When ordered SrZr0.5Ti0.5O3 (space group C2/m) ((001) plane strained biaxially by +0.8%) is calculated with r²SCAN, the lowest optical-branch frequency at the BZ center (negative for an imaginary mode) is 46.52 cm⁻¹, the ⟨ε_∞⟩ is 4.843 and the mean long-wavelength refractive index is 2.201.

When Ti3Mo2Pt (space group P4/mmm) is calculated with HISS, the lowest optical-branch frequency at the BZ center (negative for an imaginary mode) is 41.83 cm⁻¹.

When AlB2-type NbB2 (space group P6/mmm) ((10-10) plane strained biaxially by -0.8%) is calculated with PBEsol, the lowest optical-branch frequency at the BZ center (negative for an imaginary mode) is 439.4 cm⁻¹.

When L10 FePt (space group P4/mmm) (+3% uniaxial strain along [100]) is calculated with PET-OMat-S (machine-learned potential), the lowest optical-branch frequency at the BZ center (negative for an imaginary mode) is 155.5 cm⁻¹.

We ran PET-OMAD-S (machine-learned potential) on Ba2PdCuSb2 (space group P-6m2) and found that its lowest optical-branch frequency at the BZ center (negative for an imaginary mode) is 53.62 cm⁻¹.

We ran PET-MAD-S 1.6 (machine-learned potential) on SrCaAg2P2 (space group P-3m1) and found that its lowest optical-branch frequency at the BZ center (negative for an imaginary mode) is 77.21 cm⁻¹.

We ran LDA on CaTl2O2 (space group R-3m) and found that its lowest optical-branch frequency at the BZ center (negative for an imaginary mode) is 40.63 cm⁻¹.

We ran r²SCAN on Pt3Cd (space group Pm-3m) ((001) plane strained biaxially by -1.6%) and found that its lowest optical-branch frequency at the BZ center (negative for an imaginary mode) is 108.5 cm⁻¹.

We ran LDA on AgCuCdGeS4 (space group I-4) and found that its lowest optical-branch frequency at the BZ center (negative for an imaginary mode) is 43.82 cm⁻¹.

When Be3CdTe4 (space group P-43m) (at the lattice parameters of Be3ZnTe4) is calculated with WC, the lowest optical-branch frequency at the BZ center (negative for an imaginary mode) is 58.65 cm⁻¹.

When rock-salt PbS (+3% [110] uniaxial strain, lateral dimensions fixed) is calculated with rVV10, the lowest optical-branch frequency at the BZ center (negative for an imaginary mode) is -33.66 cm⁻¹.

When orthorhombic BaTiO3 (+0.75% [001]/[010] shear strain) is calculated with PBEsol, the lowest optical-branch frequency at the BZ center (negative for an imaginary mode) is -68.80 cm⁻¹, the ⟨ε_∞⟩ is 6.054 and the mean long-wavelength refractive index is 2.461. Experimentally, unstrained BaTiO3 (P4mm) has an electronic permittivity of 5.4. Experimentally, unstrained BaTiO3 (orthorhombic, Amm2) has a refractive index of 2.395 (at 589 nm, least principal value).

We ran r²SCAN on RbCdIrBr4Cl2 (space group C2) (+3.6% biaxial strain parallel to (100), zero out-of-plane strain) and found that its lowest optical-branch frequency at the BZ center (negative for an imaginary mode) is 36.42 cm⁻¹, its ⟨ε_∞⟩ is 3.135 and its mean long-wavelength refractive index is 1.771.

When ordered ZrMoAl0.75Ga0.25 (space group Amm2) is calculated with r²SCAN, the lowest optical-branch frequency at the BZ center (negative for an imaginary mode) is 38.76 cm⁻¹.

We ran rVV10 on GaSnSe3 (space group P-31m) ((0001) plane strained biaxially by +0.75%) and found that its lowest optical-branch frequency at the BZ center (negative for an imaginary mode) is 28.95 cm⁻¹.

When Pt2Al (space group Cmc21) is calculated with MACE-MPA-0 (machine-learned potential), the lowest optical-branch frequency at the BZ center (negative for an imaginary mode) is 47.85 cm⁻¹.

When Ra2LaRuO6 (space group Fm-3m) is calculated with PBEsol (remark: not the ground state), the lowest optical-branch frequency at the BZ center (negative for an imaginary mode) is 30.23 cm⁻¹.

When LuY4 (space group I4/m) is calculated with PET-OMAD-S (machine-learned potential), the lowest optical-branch frequency at the BZ center (negative for an imaginary mode) is 79.48 cm⁻¹.

We ran r²SCAN on ordered Ga0.2Al0.8N (space group I-4) (at 5 GPa) and found that its lowest optical-branch frequency at the BZ center (negative for an imaginary mode) is 258.1 cm⁻¹, its directionally averaged lattice thermal conductivity κ_L at 300 K is 116.4 W m-1 K-1, its phonon thermal conductivity perpendicular to the c-axis at 300 K is 119.8 W m-1 K-1, its c-axis lattice thermal conductivity at 300 K is 109.6 W m-1 K-1 and its average lattice thermal conductivity of the isotopically pure crystal at 300 K is 120.8 W m-1 K-1.

We ran r²SCAN on Pb3Sn3SeS5 (space group Cm) ((100) plane strained biaxially by -1.5%) and found that its lowest optical-branch frequency at the BZ center (negative for an imaginary mode) is 41.90 cm⁻¹.

We ran PET-MAD-S 1.6 (machine-learned potential) on Ta3Ir5 (space group Amm2) and found that its lowest optical-branch frequency at the BZ center (negative for an imaginary mode) is 72.28 cm⁻¹.

When FrBiCl6 (space group R-3) is calculated with r²SCAN, the lowest optical-branch frequency at the BZ center (negative for an imaginary mode) is 34.98 cm⁻¹, the ⟨ε_∞⟩ is 3.409 and the mean long-wavelength refractive index is 1.846.

When double perovskite Ba2ScSbO6 ((001) plane strained biaxially by +0.75%) is calculated with r²SCAN, the lowest optical-branch frequency at the BZ center (negative for an imaginary mode) is 116.3 cm⁻¹, the ⟨ε_∞⟩ is 4.203, the mean long-wavelength refractive index is 2.050 and the Δn (n_e − n_o) is 0.003.

We ran PBEsol on Sr2AgAuO4 (space group C2/m) ((100) plane strained biaxially by +0.5%) and found that its lowest optical-branch frequency at the BZ center (negative for an imaginary mode) is 59.11 cm⁻¹.